Simulation summary

We ran r²SCAN on a neutral magnesium-site vacancy in Mg2WPd9 (P4/mmm) (48-site supercell) and found that its density of electronic states g(E) within roughly 0.4 eV on either side of the Fermi level is 0.691 states/eV per atom. When a neutral nickel-site vacancy (13-fold site) in Ni6In2C (P4/mmm) (36-site supercell) is calculated with MS1, the density of electronic states g(E) within roughly 0.4 eV on either side of the Fermi level is 0.637 states/eV per atom.